Computed values

When ScGaP2O8 [No. 81] is calculated with HSEsol, the theoretical band gap E_g is 6.8 eV.
When a sheet of WMoSe2Te2 is calculated with HSEsol, the E_vac − E_CBM is 3.7 eV.
When HfMo2N3 [No. 12] is calculated with DFT (PBEsol), the E_form is -0.9 eV atom⁻¹.
When NaSbO3 (sodium metaantimonate) [No. 127] is calculated with r2SCAN meta-GGA, the CBM effective mass is 0.35 m₀.
We ran DFT (PBE) on Na4AuCuP2 [No. 12] (+3% isotropic strain within the (100) plane) and found that its CBM effective mass is 0.20 m₀.
We ran AM05 on Li2O [Pn-3m] and found that its theoretical band gap E_g is 2.8 eV. In experiments on Li2O (Fm-3m), the band gap is 8.0 eV (single crystal).
When MgGeTe3 [Pm] (+1.2% biaxial strain in the (001) plane) is calculated with rev-vdW-DF2, the cell parameter a is 10.12 Å, the cell length b is 4.379 Å, the unit-cell edge length c is 13.73 Å, the ρ_calc is 5.235 g cm⁻³, the mean nearest-neighbour (NN) spacing is 2.829 Å and the shortest Te–neighbor distance in the first coordination shell is 2.785 Å.
When GdCuSn [No. 186] (uniaxial strain ε = +2% along [1-100]) is calculated with DFT (PBE), the volume is 23 Å³ per atom.
When Al5P3As2 [R3m] is calculated with vdW-DF-C09, the hole effective mass (harmonic mean over directions) is 0.350 m₀.
We ran DFT-LDA on rutile hafnium(IV) oxide (+3% isotropic strain within the (001) plane) and found that its lowest Γ-point phonon frequency excluding acoustic modes (imaginary reported as negative) is 98.12 cm⁻¹.
We ran PBE+D3(BJ) on W2MoReS8 [No. 156] (-0.8% isotropic strain within the (0001) plane) and found that its cell parameter a is 3.123 Å, its unit-cell edge length c is 24.16 Å, its ρ_calc is 7.376 g cm⁻³, its mean nearest-neighbour (NN) spacing is 2.400 Å, its shortest Mo–neighbor distance in the first coordination shell is 2.394 Å and its maximum distance from Mo to its first-shell neighbors is 2.396 Å.
We ran MACE-MPA-0 (machine-learned potential) on La2Ru3Fe3Si4 [No. 10] (uniaxial strain ε = -1.5% along [010]) and found that its E(ε) − E(0) is 1.007 meV/atom and its uniaxial tensile stress (negative in compression) is -1.244 GPa.